Computed values

r2SCAN+rVV10 gives hydrogen chloride (HCl) (space group Cmc2_1) an E(VB) − E(VB−1) of 0.28 eV. r2SCAN+rVV10 predicts that Am3Bi (space group P63/mmc) has a magnetization of 2.15 T and a spin polarization at EF of 72 %.